Computed values

Formula; Case; Theory; Remark; Core-level Zn 2p3/2 binding energy (from the vacuum level of the adsorbate-free surface, calibrated to one measured line) [eV]
bare wurtzite ZnO(10-10); "surface Zn atom (bonded to 3 O, and to C of the adsorbate; 0.3 Å above the adsorbate-free surface's top heavy atom) beside the adsorbed product of the step InMe3 → InMe2* + Me*, coverage 0.75 per nm²"; PBEsol ΔSCF on r2SCAN+rVV10 geometries; "its lab check passed, but had no case like this; its calibration, in a metal, may not carry over; the product may have lower forms"; 1025.81